Computed values

rVV10 gives Sr2Pt4AgSb3 in P-4m2, no. 115 (-4.5% [001] uniaxial strain) an average DOS within approximately ±0.2 eV of the Fermi level of 0.387 states/eV per atom. DFT-HSE06 predicts that CaAgSn2 in P4/nmm, no. 129 (constrained to the CaAgBi2 lattice) has an average DOS within approximately ±0.2 eV of the Fermi level of 0.513 states/eV per atom. optB88-vdW gives LaPtPb2Si in I4mm, no. 107 an average DOS within approximately ±0.2 eV of the Fermi level of 0.403 states/eV per atom. DFT-PBEsol predicts that RaN2 in C2/c (-1.5% biaxial strain in the (010) plane) has an average DOS within approximately ±0.2 eV of the Fermi level of 0.557 states/eV per atom, an E(ε) − E(0) of 2.527 meV atom⁻¹ and an average in-plane stress (tensile positive) of -1.222 GPa.